Computed values

At the PBEsol ΔSCF on HSE06 geometries level, a Ge atom (bonded to 1 Si at 2.41 Å and 2 Ge at 2.46 to 2.52 Å; 2.1 Å from the defect's centre; 6.2 Å into the Si0.5Ge0.5 from the interface) at a Si vacancy (charge -1; spin moment 1 μB; 4.9 Å into the Si0.5Ge0.5 from the interface) in a stack of pseudomorphic Si0.5Ge0.5 on Si(001) (remark: atoms' shifts narrowly missed their lab check; one small model of the interface) shows an initial-state term of the Ge 2p XPS chemical shift, measured from the mean peak position within the Si0.5Ge0.5 layer of the defect-free model of -0.47 eV and a core-hole relaxation part of the Ge 2p chemical shift with respect to the mean line inside the defect-free Si0.5Ge0.5 of -0.20 eV. According to PBEsol ΔSCF on HSE06 geometries, a Ge atom (bonded to 4 Si at 2.39 to 2.42 Å; 3.8 Å from the defect's centre; 6.2 Å into the Si0.75Ge0.25 from the other interface) at a Ge vacancy (charge -1; spin moment 1 μB; 7.6 Å into the Si0.75Ge0.25 from the interface) in a stack of Si0.75Ge0.25 biaxially strained to match the underlying Si(001) substrate (remark: atoms' shifts narrowly missed their lab check; one small model of the interface) has a ΔEB^initial(Ge 2p) vs. the same atom without the defect of -0.24 eV and a Ge 2p ΔBE, final-state part (with defect minus without, same atom) of -0.06 eV.